O5SnW (Cm, #8), +1.5% biaxial strain in (001), no Poisson relaxation; PBEsol (remark: doubtful); hole effective mass mh* harmonically averaged over directions 5.997 m₀
beta-AlGaO3, sheared by +1.8% between the [001] and [010] axes; PBEsol; hole effective mass mh* harmonically averaged over directions 4.118 m₀; energy difference ΔE with respect to the unstrained lattice 0.566 meV/atom; shear stress τ 1.022 GPa
In3N7Sc4 (C2/m, #12), uniaxial [010] strain of -2%; PBE; hole effective mass mh* harmonically averaged over directions 0.490 m₀; energy difference ΔE with respect to the unstrained lattice 3.802 meV/atom; applied uniaxial stress (σ > 0 for tension) -5.161 GPa
AuLiO (Fddd, #70); PBE; hole effective mass mh* harmonically averaged over directions 0.351 m₀
ordered Ca0.5Sr0.5TiO3 (Pmm2, #25), -1% isotropic strain within the (001) plane; PBE (remark: doubtful); hole effective mass mh* harmonically averaged over directions 1.384 m₀
hafnium oxide (P21/c, #14), fixed TiO2 cell; GLLB-SC; hole effective mass mh* harmonically averaged over directions 0.980 m₀
ilmenite cadmium metastannate (R-3, #148); PBEsol+D3; hole effective mass mh* harmonically averaged over directions 2.355 m₀
Al2AsGa4P5 (Cm, #8); RPBE; hole effective mass mh* harmonically averaged over directions 0.272 m₀